Computed values

| formula | symmetry | theory | result |
|---|---|---|---|
| Cu<sub>3</sub>CaB | No. 99 | HSE06 | lowest optical phonon frequency at Γ (imaginary shown as negative) 76.24 cm-1 |
| Be<sub>4</sub>Si<sub>3</sub>CN<sub>8</sub> | No. 5 | AM05 | calculated energy gap 3.5 eV |